HSE06 trap levels in a multiphonon trap-assisted tunnelling and Tsu-Esaki device model predicts that the N–Nb pair (3-fold coordinated N) in 2-nm-thick HfO2 on top of 1.3-nm-thick SiO2 has a log10 of the gate leakage in A/cm² of -2.72.